CuScSn [P6$_3$mc, hexagonal] (cell parameters taken from CuTiSn) was studied in MS2, where its near-Fermi-level density of states (DOS, window half-width ≈ 0.2 eV) equals 0.480 states/eV per atom.
PtAg$_2$Au [P4/mmm, tetragonal] was studied in LAK, where its computed VBM–CBM gap equals 0.00 eV.
Y$_3$CuZrS$_7$ [P6$_3$mc, hexagonal] was studied in PBEsol, where its CBM effective mass equals 0.55 m_e.
Within HSE03, Sc$_2$Se [P4/nmm, tetragonal] is found to have a volume of 22.1 Å3/atom.
Within r2SCAN, PbGe$_2$SSe$_2$ [P$\bar{3}$m1, trigonal] is found to have a crystallographic density D$_x$ of 6.382 g cm⁻³, an average nearest-neighbor distance of 2.822 Å, a unit cell dimension a of 4.033 Å, a cell parameter along the c axis of 10.02 Å and a mean distance between the germanium site and the 6 closest atoms of 2.783 Å.
Within PBEsol, YLuVAsO$_8$ [I$\bar{4}$m2, tetragonal] (remark: doubtful) is found to have a hole effective mass m$_h$* harmonically averaged over directions of 4.123 m_e.
In$_3$BP$_4$ [P$\bar{4}$m2, tetragonal] was studied in HSE06, where its computed smallest direct gap equals 0.983 eV.
Al$_2$SiTe [I$\bar{4}$2d, tetragonal] was studied in r2SCAN (remark: doubtful), where its CBM effective mass equals 0.34 m_e.